{"formula": "YPtZn2Al", "sg": "Imm2", "xc": "r²SCAN", "mean Bader charge (Y) [e]": 1.79, "mean Bader charge (Pt) [e]": -2.27, "mean Bader charge (Zn) [e]": -0.46, "mean Bader charge (Al) [e]": 1.39}
{"formula": "C13H13Cl4N2OSb", "sg": "P-1, triclinic", "xc": "r²SCAN+rVV10", "mean Bader charge (N) [e]": -1.33, "mean Bader charge (H) [e]": 0.16, "mean Bader charge (Sb) [e]": 1.69, "mean Bader charge (C) [e]": 0.20, "mean Bader charge (O) [e]": -1.18, "mean Bader charge (Cl) [e]": -0.63}
{"formula": "NaNbS6", "sg": "Cc, monoclinic", "xc": "r²SCAN", "mean Bader charge (Na) [e]": 0.88, "mean Bader charge (Nb) [e]": 1.90, "mean Bader charge (S) [e]": -0.46}
{"formula": "Ba10LaBi9O30", "sg": "P-1", "xc": "r²SCAN", "mean Bader charge (Ba) [e]": 1.60, "mean Bader charge (La) [e]": 2.11, "mean Bader charge (Bi) [e]": 2.29, "mean Bader charge (O) [e]": -1.29}
{"formula": "C8H23Cl2N3V", "sg": "Cc, monoclinic", "xc": "r²SCAN+rVV10", "mean Bader charge (N) [e]": -1.13, "mean Bader charge (H) [e]": 0.06, "mean Bader charge (V) [e]": 1.81, "mean Bader charge (C) [e]": 0.20, "mean Bader charge (Cl) [e]": -0.70}
{"formula": "AlSnS2", "sg": "P3m1, trigonal", "xc": "r²SCAN+rVV10", "mean Bader charge (Al) [e]": 2.38, "mean Bader charge (Sn) [e]": 0.56, "mean Bader charge (S) [e]": -1.47}
{"formula": "Y5Pd2Al4", "sg": "Pbam, orthorhombic", "xc": "r²SCAN", "mean Bader charge (Y) [e]": 1.50, "mean Bader charge (Pd) [e]": -1.91, "mean Bader charge (Al) [e]": -0.92}
{"formula": "TiTaW3", "sg": "Cm, monoclinic", "xc": "r²SCAN", "mean Bader charge (Ti) [e]": 1.21, "mean Bader charge (Ta) [e]": 0.60, "mean Bader charge (W) [e]": -0.60}
{"formula": "CrAsSe", "sg": "P213", "xc": "r²SCAN", "mean Bader charge (Cr) [e]": 1.12, "mean Bader charge (As) [e]": -0.42, "mean Bader charge (Se) [e]": -0.70}
{"formula": "ScZr2Ni4Si4", "sg": "Immm", "xc": "r²SCAN", "mean Bader charge (Sc) [e]": 1.54, "mean Bader charge (Zr) [e]": 1.63, "mean Bader charge (Ni) [e]": -0.59, "mean Bader charge (Si) [e]": -0.61}
{"formula": "Ca3IrIn", "sg": "Fmmm, orthorhombic", "xc": "r²SCAN", "mean Bader charge (Ca) [e]": 1.26, "mean Bader charge (Ir) [e]": -2.21, "mean Bader charge (In) [e]": -1.59}
{"formula": "Na5SiP3", "sg": "P21/c", "xc": "r²SCAN", "mean Bader charge (Na) [e]": 0.81, "mean Bader charge (Si) [e]": 1.82, "mean Bader charge (P) [e]": -1.96}
{"formula": "La2NiGa7", "sg": "I41md, tetragonal", "xc": "r²SCAN", "mean Bader charge (La) [e]": 1.47, "mean Bader charge (Ni) [e]": -0.71, "mean Bader charge (Ga) [e]": -0.32}
{"formula": "Pa2U2Se7", "sg": "Imm2", "xc": "r²SCAN", "mean Bader charge (Pa) [e]": 2.07, "mean Bader charge (U) [e]": 1.81, "mean Bader charge (Se) [e]": -1.11}
{"formula": "Li4Ra3As4", "sg": "Immm, orthorhombic", "xc": "r²SCAN+rVV10", "mean Bader charge (Li) [e]": 0.87, "mean Bader charge (Ra) [e]": 1.27, "mean Bader charge (As) [e]": -1.82}
{"formula": "C14H24O2", "sg": "P21", "xc": "r²SCAN+rVV10", "mean Bader charge (C) [e]": 0.11, "mean Bader charge (H) [e]": 0.03, "mean Bader charge (O) [e]": -1.20}
{"formula": "CoPd3Cu2", "sg": "P4/mmm, tetragonal", "xc": "r²SCAN", "mean Bader charge (Co) [e]": 0.48, "mean Bader charge (Pd) [e]": -0.32, "mean Bader charge (Cu) [e]": 0.23}
{"formula": "Y2Cr4Al3C3", "sg": "C2/c, monoclinic", "xc": "r²SCAN", "mean Bader charge (Y) [e]": 1.65, "mean Bader charge (Cr) [e]": 0.77, "mean Bader charge (Al) [e]": -0.46, "mean Bader charge (C) [e]": -1.67}
{"formula": "MnPdTe4", "sg": "C2/m, monoclinic", "xc": "r²SCAN+rVV10", "mean Bader charge (Mn) [e]": 0.84, "mean Bader charge (Pd) [e]": -0.14, "mean Bader charge (Te) [e]": -0.18}
{"formula": "Y2Pd12Ga7", "sg": "P-3", "xc": "r²SCAN", "mean Bader charge (Y) [e]": 1.81, "mean Bader charge (Pd) [e]": -0.53, "mean Bader charge (Ga) [e]": 0.40}
{"formula": "LaYRh4Ge4", "sg": "P4/mmm, tetragonal", "xc": "r²SCAN", "mean Bader charge (La) [e]": 1.56, "mean Bader charge (Y) [e]": 1.78, "mean Bader charge (Rh) [e]": -0.67, "mean Bader charge (Ge) [e]": -0.16}
{"formula": "CsCoCl3·2H2O", "sg": "Pcca", "xc": "r²SCAN+U", "mean Bader charge (Cs) [e]": 0.89, "mean Bader charge (Co) [e]": 1.35, "mean Bader charge (O) [e]": -1.24, "mean Bader charge (H) [e]": 0.61, "mean Bader charge (Cl) [e]": -0.74}
{"formula": "CuMg2WO6", "sg": "P21/c, monoclinic", "xc": "r²SCAN+U", "mean Bader charge (Cu) [e]": 1.24, "mean Bader charge (Mg) [e]": 1.77, "mean Bader charge (W) [e]": 3.23, "mean Bader charge (O) [e]": -1.33}
{"formula": "Rb2NaInCl6", "sg": "P21/c, monoclinic", "xc": "r²SCAN+rVV10", "mean Bader charge (Rb) [e]": 0.88, "mean Bader charge (Na) [e]": 0.88, "mean Bader charge (In) [e]": 1.76, "mean Bader charge (Cl) [e]": -0.73}